Simulation summary

When V2MoCr (space group Fm-3m, no. 225) (uniaxial strain ε = -0.75% along [110]) is calculated with r2SCAN-L, the V/N is 13.3 Å³/atom.
We ran r2SCAN on CGe3Si6 (space group Imm2, no. 44) and found that its lowest q = 0 optical phonon frequency ν_opt (minus sign if imaginary) is 85.34 1/cm.
We ran LDA (VWN) on Ge4SeTe3 (space group P4/mmm) (remark: doubtful: the gap is so narrow that the bands may be crossed or inverted) and found that its theoretical smallest valence-to-conduction band gap at the same k-point is 0.041 eV.
When Ba3CoN2O (space group P4/mmm, no. 123) is calculated with HSE06, the total magnetic moment per atom is 0.43 μB per atom.
When SrMgYWO6 (space group Cm, no. 8) is calculated with HSE06 (remark: without LO-TO splitting), the highest-frequency Γ mode without LO–TO splitting is 800 1/cm.
When GaTeS (space group Cmcm, no. 63) (at 4.5 GPa) is calculated with r2SCAN, the V/N is 21.9 Å³/atom.
When Ba2CaSbBr2Cl (space group P4/mmm, no. 123) (in the unit cell of Sr2CaSbBr2Cl) is calculated with HISS (remark: without LO-TO splitting), the highest-frequency Γ mode without LO–TO splitting is 189 1/cm.
When Cu2HgTiS4 (space group I-42m) is calculated with r2SCAN+rVV10, the ΔHf is -0.77 eV atom⁻¹.
We ran PET-OMat-S (machine-learned potential) on ZrHfPt (space group P4/nmm) and found that its ΔHf is -0.74 eV atom⁻¹.
We ran evGW@r2SCAN on NaSrP (space group R-3m) and found that its theoretical smallest valence-to-conduction band gap at the same k-point is 1.847 eV.
We ran TASK on CN (space group Pnnm, no. 58) (ε_biax = +0.5% in the (010) plane) and found that its theoretical bandgap energy is 4.17 eV.
We ran LDA on SnPtS2SeTe (space group P1) (remark: doubtful: it includes the strain energy of another functional's geometry) and found that its mixing enthalpy with respect to Pm Pt2S2SeTe and Pm Sn2S2SeTe is -5.719 meV per atom.
We ran PET-OMAD-S (machine-learned potential) on LaPt2Ga (space group R-3m) and found that its elastic stiffness c44 is 13.49 GPa, its ν_VRH is 0.395, its isotropic aggregate VP is 3.313 km s⁻¹, its polycrystalline shear wave velocity is 1.382 km s⁻¹ and its Debye temperature ΘD from the average sound velocity is 169.9 K.
When KCuC2 (space group P42/mmc, no. 131) is calculated with r2SCAN, the theoretical smallest valence-to-conduction band gap at the same k-point is 1.998 eV.
We ran WC on Ti3Nb3W2Al4 (space group I4/mmm, no. 139) (remark: doubtful: it includes the strain energy of another functional's geometry) and found that its mixing enthalpy with respect to P4/mmm Ti3WAl2 and P4/mmm Nb3WAl2 is -3.732 meV per atom.
We ran LDA on Ni2As (space group Immm, no. 71) and found that its V/N is 12.3 Å³/atom.
When WCu4Al (space group Cmmm, no. 65) is calculated with HISS+SOC, the N(E) within ~0.2 eV of EF is 0.340 states/eV per atom.
When SrPtZn2 (space group R3m) is calculated with PBEsol (remark: without LO-TO splitting), the highest-frequency Γ mode without LO–TO splitting is 216 1/cm.
We ran PET-OMat-S (machine-learned potential) on TiCu2Al (space group Fm-3m, no. 225) ((001)-plane biaxial strain: +1.6%, cell clamped out of plane) and found that its lowest q = 0 optical phonon frequency ν_opt (minus sign if imaginary) is 130.9 1/cm.
We ran PET-OMat-S (machine-learned potential) on MoV2N (space group C2/m, no. 12) and found that its ΔHf is -0.60 eV atom⁻¹.
When ordered Na0.6Li0.4I (space group Imm2, no. 44) is calculated with HSE06, the theoretical bandgap energy is 4.36 eV.
We ran r2SCAN on rock-salt CdSe (ε_biax = +2.4% in the (110) plane) and found that its lowest q = 0 optical phonon frequency ν_opt (minus sign if imaginary) is 47.08 1/cm.
We ran HSE06 on VCuSe2 (space group P63mc, no. 186) and found that its theoretical smallest valence-to-conduction band gap at the same k-point is 0.744 eV and its harmonic average of the effective mass of holes over crystal directions is 1.175 mₑ.
When GaB2Sb3 (space group P3m1, no. 156) is calculated with r2SCAN+D4, the N(E) within ~0.2 eV of EF is 0.062 states/eV per atom.
We ran HSE12 on Ba2HfO4 (space group Pbam, no. 55) and found that its lowest q = 0 optical phonon frequency ν_opt (minus sign if imaginary) is 26.32 1/cm.
When MgGa2HfO6 (space group R3) (+2.4% uniaxial strain along [11-20]) is calculated with r2SCAN (remark: without LO-TO splitting), the highest-frequency Γ mode without LO–TO splitting is 683 1/cm.
When HfTiSb (space group P4/nmm, no. 129) is calculated with PET-MAD-S 1.6 (machine-learned potential), the GH is 19.47 GPa, the VRH-averaged elastic modulus E is 55.23 GPa, the elastic stiffness c11 is 117.2 GPa, the elastic stiffness c12 is 116.1 GPa, the elastic stiffness c13 is 92.17 GPa and the elastic stiffness c33 is 181.6 GPa.
We ran SevenNet-l3i5 (machine-learned potential) on Ti3NbSi2 (space group Cmmm, no. 65) and found that its V/N is 15.6 Å³/atom.
When ZrAlSe (space group P4/nmm, no. 129) is calculated with WC, the N(E) within ~0.2 eV of EF is 0.496 states/eV per atom.
We ran PET-OMAD-S (machine-learned potential) on Ga2AlBSb4 (space group P-42m, no. 111) and found that its elastic stiffness c44 is 36.93 GPa, its ν_VRH is 0.283, its theoretical Vickers hardness (Hv, empirical model) is 4.450 GPa, its isotropic aggregate VP is 4.256 km s⁻¹, its polycrystalline shear wave velocity is 2.342 km s⁻¹ and its Debye temperature ΘD from the average sound velocity is 263.5 K.
We ran HSEsol on Al3B2P3As2 (space group R3m, no. 160) ((0001)-plane biaxial strain: +1.5%, cell clamped out of plane) (remark: without LO-TO splitting) and found that its highest-frequency Γ mode without LO–TO splitting is 757 1/cm.
When double perovskite Sr2CrSbO6 (space group C2/m, no. 12) is calculated with PBEsol, the lowest q = 0 optical phonon frequency ν_opt (minus sign if imaginary) is 68.20 1/cm.